Crystal, Case, Functional, Remark, ¹⁰⁵Pd isotropic hyperfine coupling constant A_iso [MHz], Axial term (A∥ − a)/2 of the hyperfine interaction with the palladium-105 nucleus [MHz]
monoclinic gallium oxide, "Pd_Ga defect, charge -1, spin 1, on the Ga site with 6 O at a mean 2.00 Å, about Cs symmetry, nucleus: Pd with 6 O at 2.12 to 2.24 Å, part of the defect and with the most spin", r2SCAN on HSE06 geometries, "transition-metal guests' couplings missed their lab check; the orbital term is left out, and may be large", 113, 3.03